First-principles data

r2SCAN + Landauer transport gives Cl at the Σ3 (112)[1-10] symmetric tilt grain boundary (coherent twin) in bcc Mo (substituting for Mo, 8.22 solute atoms per nm²) (remark: this method missed its lab check on pure metals' clean boundaries; the solute changed the boundary's structure; may not be converged) an excess specific resistance relative to the clean boundary of 0.397 fΩ m², a resistance–area product (RA) of 1.05 fΩ m², a mean electron reflectance of 55.7 % and a Landauer–Büttiker conductance per unit area of 0.5302 ×10¹⁵ S/m². LAK + Landauer transport gives Sc at the (10-11)[1-210] symmetric tilt grain boundary in hcp Ru (substituting for Ru, 2.53 solute atoms per nm²) (remark: the same calculation in r2SCAN missed its lab check on pure metals' clean boundaries; may not be converged) an excess specific resistance relative to the clean boundary of 0.213 fΩ m², a resistance–area product (RA) of 0.500 fΩ m², a mean electron reflectance of 44.9 % and a Landauer–Büttiker conductance per unit area of 0.8980 ×10¹⁵ S/m². PBEsol + Landauer transport gives an interstitial carbon impurity at the [11̄0]-axis Σ9 (221) symmetric tilt boundary in NiAl (CsCl prototype) (with 4.06 solute atoms per square nanometre) (remark: the same calculation in r2SCAN missed its lab check on pure metals' clean boundaries; a lower structure may exist; may not be converged) an excess specific resistance relative to the clean boundary of 0.12 fΩ m², a resistance–area product (RA) of 1.18 fΩ m², a mean electron reflectance of 55.7 % and a Landauer–Büttiker conductance per unit area of 0.4711 ×10¹⁵ S/m². LAK + Landauer transport predicts that the fcc Ir Σ3(111)[11̄0] symmetric tilt GB (coherent twin) with Cu solute (substitutional (Ir replaced), solute loading 5.21 atoms per nm²) (remark: the same calculation in r2SCAN missed its lab check on pure metals' clean boundaries; may not be converged) has an excess specific resistance relative to the clean boundary of 0.417 fΩ m², a resistance–area product (RA) of 0.517 fΩ m², a mean electron reflectance of 49.0 % and a Landauer–Büttiker conductance per unit area of 0.9485 ×10¹⁵ S/m². PBEsol + Landauer transport predicts that interstitial O at an asymmetric Σ75 (3 4̄ 0)/(2 1̄1 10) GB in fcc Rh, 52.2° (number 148 of 164 candidate sites, most stable first, ranked by a machine-learned force field, solute areal density 0.92 nm⁻²) (remark: the same calculation in r2SCAN missed its lab check on pure metals' clean boundaries) has an excess specific resistance relative to the clean boundary of 0.035 fΩ m², a resistance–area product (RA) of 0.459 fΩ m², an average electron reflection coefficient, incident from the (3 4̄ 0) grain of 51.8 %, an average electron reflection coefficient, incident from the (2 1̄1 10) grain of 51.2 % and a Landauer–Büttiker conductance per unit area of 1.122 ×10¹⁵ S/m². r2SCAN + Landauer transport gives Cl substituting for Ru at the Σ5 (310)[001] symmetric tilt grain boundary in CsCl-type RuAl (3.55 solute atoms per nm²) (remark: this method missed its lab check on pure metals' clean boundaries; may not be converged) an excess specific resistance relative to the clean boundary of 0.050 fΩ m², a resistance–area product (RA) of 2.44 fΩ m², a mean electron reflectance of 76.1 % and a Landauer–Büttiker conductance per unit area of 0.3122 ×10¹⁵ S/m². r2SCAN + Landauer transport predicts that Cl substituting for Al at the Σ5 (310)[001] symmetric tilt grain boundary in L12 Al₃Sc (with 1.89 solute atoms per square nanometre) (remark: this method missed its lab check on pure metals' clean boundaries; may not be converged) has an excess specific resistance relative to the clean boundary of 0.010 fΩ m², a resistance–area product (RA) of 1.80 fΩ m², a mean electron reflectance of 51.0 % and a Landauer–Büttiker conductance per unit area of 0.2831 ×10¹⁵ S/m². LAK + Landauer transport gives Si at the Σ9 (221)[11̄0] symmetric tilt grain boundary in fcc Cu (substitutional (Cu replaced), solute loading 2.61 atoms per nm²) (remark: the same calculation in r2SCAN missed its lab check on pure metals' clean boundaries; may not be converged) an excess specific resistance relative to the clean boundary of 0.053 fΩ m², a resistance–area product (RA) of 0.308 fΩ m², a mean electron reflectance of 25.9 % and a Landauer–Büttiker conductance per unit area of 0.8424 ×10¹⁵ S/m². PBEsol + Landauer transport predicts that Ti substituting for Al at the (211) twin boundary in θ-CuAl2 (with 1.36 solute atoms per square nanometre) (remark: the same calculation in r2SCAN missed its lab check on pure metals' clean boundaries; may include another fault beside the boundary; may not be converged) has an excess specific resistance relative to the clean boundary of 0.125 fΩ m², a resistance–area product (RA) of 0.991 fΩ m², a mean electron reflectance of 49.5 % and a Landauer–Büttiker conductance per unit area of 0.4990 ×10¹⁵ S/m². PBEsol + Landauer transport predicts that substitutional Sn on Si sites at the (011) twin boundary in C54 TiSi₂ (3.53 solute atoms per nm², with a the shortest axis and c the longest) (remark: the same calculation in r2SCAN missed its lab check on pure metals' clean boundaries; may not be converged) has an excess specific resistance relative to the clean boundary of 0.177 fΩ m², a resistance–area product (RA) of 0.960 fΩ m², a mean electron reflectance of 37.0 % and a Landauer–Büttiker conductance per unit area of 0.3851 ×10¹⁵ S/m².